Computed values

Zr2Se in C2/m by DFT-r2SCAN => lightness (L*) 73, a* 2, CIELAB b* 6, chroma C* 7
LaZn11Al in C2/m by DFT-r2SCAN => lightness (L*) 89, a* -2, CIELAB b* 1, chroma C* 2
LaCu2AlSn in P4/nmm by DFT-r2SCAN => lightness (L*) 74, a* 1, CIELAB b* -1, chroma C* 1
FeNbTe2 in P2_1/c by r2SCAN+rVV10 => lightness (L*) 70, a* 0.00, CIELAB b* 0.00, chroma C* 1
Sc3PtAg2 in P4/mmm by DFT-r2SCAN => lightness (L*) 69, a* 9, CIELAB b* 14, chroma C* 17
TiPd14Cu in P4/mmm by DFT-r2SCAN => lightness (L*) 86, a* 0.00, CIELAB b* 4, chroma C* 4
Cu3CrS4 in I-42m by DFT-r2SCAN => lightness (L*) 67, a* -5, CIELAB b* -5, chroma C* 7
MnFeAs in P-62m by DFT-r2SCAN => lightness (L*) 75, a* -1, CIELAB b* 5, chroma C* 5
In8Ga3Sn4 in P-4m2 by DFT-r2SCAN => lightness (L*) 95, a* 0.00, CIELAB b* 0.00, chroma C* 0.00
Sr3Au2In in P4/mmm by DFT-r2SCAN => lightness (L*) 77, a* 4, CIELAB b* 16, chroma C* 16
BaCu2P4 in Fddd by DFT-r2SCAN => lightness (L*) 71, a* -1, CIELAB b* 0.00, chroma C* 1
Ba2Cu2Ga in R-3m by r2SCAN+rVV10 => lightness (L*) 75, a* 0.00, CIELAB b* 3, chroma C* 3
SrCa2Pt7B2 in R-3m by DFT-r2SCAN => lightness (L*) 81, a* 1, CIELAB b* 8, chroma C* 8
Gd2In in P6_3/mmc by DFT-r2SCAN => lightness (L*) 73, a* 5, CIELAB b* 1, chroma C* 5
SrAg4Sn2 in P4_2/mnm by DFT-r2SCAN => lightness (L*) 81, a* -2, CIELAB b* 4, chroma C* 4
Sc3TiNi4 in P4/mmm by DFT-r2SCAN => lightness (L*) 66, a* 4, CIELAB b* -6, chroma C* 7